Computed values

## Ba3Ga3N5 (space group C2/c)
DFT (PBEsol) results
magnetic moment per atom: 0.0 Bohr magnetons per atom

## La3PBr3 (space group I4_132)
DFT (r2SCAN) results
shear modulus: 19 GPa
Young's modulus E: 49 GPa

## ordered Ge0.5Si0.5O2 (space group P3_121)
hybrid DFT (HSE06) results
calculated smallest direct gap: 6.59 eV
ρ: 3.39 g/cm3
energy relative to the most stable decomposition products: 21 meV/atom

## TlPd2Se3 (space group P-3m1), (0001) face
the study of adsorption in HSE06+D4 (starting from r²SCAN+rVV10's structures) results
HSE06+D4 adsorption energy of oxygen: 2.34 eV
HSE06+D4 adsorption energy of sulfur: 0.72 eV
HSE06+D4 adsorption energy difference (O minus S): 1.611 eV

## Ca5Al6O14 (space group Cmc2_1)
DFT (r2SCAN) results
incompressibility: 112 GPa

## Sr12Al14O33 (space group I-4)
DFT (r2SCAN) results
ρ: 3.48 g/cm3
energy relative to the most stable decomposition products: 18 meV/atom
E_coh: 6.07 eV atom⁻¹

## ScHf2N2 (space group Immm)
DFT (PBEsol) results
magnetic moment per atom: 0.0 Bohr magnetons per atom

## Ru7B3 (space group P6_3mc), As in dilute solid solution
DFT (r2SCAN) results
E_sol(As): 1.28 eV
enthalpy of solution of As at saturation: 1.96 eV
As impurity relaxation volume Ω_rel: 1.6 Å3

## Sr2Ag2Al (space group Fdd2)
DFT (PBEsol) results
ρ: 5.24 g/cm3
energy relative to the most stable decomposition products: 9 meV/atom
N(E_F): 0.81 per eV per atom

## Zr2TaC3 (space group I4/mmm), interstitial B
DFT (r2SCAN) results
interstitial boron binding energy: -2.58 eV
ΔV_rel(B_i): 8.4 Å3
ΔM_tot of the cell on adding one B atom: 0.00 μ_B

## ScNbO4 (space group C2/c)
DFT (r2SCAN) results
ρ: 5.09 g/cm3
energy relative to the most stable decomposition products: 30 meV/atom
E_coh: 6.95 eV atom⁻¹

## Sn3Te2Se (space group P-3m1)
DFT (PBEsol) results
weighted surface energy of the Wulff shape: 0.27 J/m2
particle flatness (Wulff model): 1.02
degree of elongation of the equilibrium particle shape: 1
equilibrium morphology sphericity: 0.87
formation energy ΔE_f for a 5 nm crystallite: -0.258 eV atom⁻¹

## SrRu2Sb2 (space group I4/mmm), (001) surface
DFT (PBEsol) results
specific surface energy: 0.7 J/m2

## Cu2ZnGeTe4 (space group I-4), nonmagnetic calculation
hybrid DFT (HSE06) results
calculated smallest direct gap: 0.83 eV
ρ: 5.85 g/cm3
experiment: Cu2ZnGeTe4 (stannite, I-42m): density 6.067 g/cm³ (300 K, X-ray)

## Sc6Zr2O (space group P-3m1)
DFT (r2SCAN) results
surface energy γ of the lowest-energy face in its most stable termination: 1.38 J/m2

## Mg3SeS2 (space group P-3m1)
r²SCAN+rVV10 results
V/N: 18 Å³/atom

## Y2Os (space group I4/mmm), (001) surface
r²SCAN+rVV10 results
electron work function: 3.4 eV

## Fe3GaGe2 (space group P6/mmm)
DFT (r2SCAN) results
incompressibility: 128 GPa

## YZnSn (space group P63/mmc)
DFT (r2SCAN) results
degree of elongation of the equilibrium particle shape: 1
particle flatness (Wulff model): 1.12
weighted surface energy of the Wulff shape: 1.09 J/m2
formation energy ΔE_f for a 5 nm crystallite: -0.482 eV atom⁻¹
equilibrium morphology sphericity: 0.93

## Na32Mn7TaO32 (space group P1)
r²SCAN+U results
formation enthalpy: -1.8 eV atom⁻¹

## Ca2Al7 (space group R-3m), (01-15) face
DFT (LDA) results
specific surface energy: 1.0 J/m2

## C14 FeBe2 (space group P6_3/mmc), (11-21) face
DFT (r2SCAN) results
specific surface energy: 3.0 J/m2

## Ca7GaIr16O48 (space group Cm), (1-20) face
DFT (r2SCAN) results
specific surface energy: 0.9 J/m2

## Ca2AlTaO6 (space group P2_1/c)
hybrid DFT (HSE06) results
calculated smallest direct gap: 5.96 eV